At the r²SCAN+rVV10 level, (cyclopentadienyl)tris(dimethylamido)hafnium adsorbed on a full inhibitor layer of butyl(dimethylamino)dimethylsilane (bound by SiMe2(nBu)(NMe2) → SiC8H20N* + ½ H2; 1.9 per nm²) on clean ruthenium (0001) surface (A = 1.57 nm² per cell) (remark: not checked against measurements) shows a ΔE_ads for the molecularly adsorbed state (negative = stable) of -0.78 eV.

According to rev-vdW-DF2//r²SCAN+rVV10, tetrakis(dimethylamido)hafnium adsorbed on a full inhibitor layer of butyltrihydroxysilane (bound by Si(nBu)(OH)3 + OH* → SiC4H11O3* + H2O; 4.2 per nm²), less one molecule per cell, on amorphous HfO2 with 6.7 OH per 100 Å² of surface (A = 1.19 nm² per cell) (remark: not checked against measurements; one patch of a glass that a learned potential made; the reference layer relaxed to a lower form) has a ΔE_ads for the molecularly adsorbed state (negative = stable) of -0.88 eV.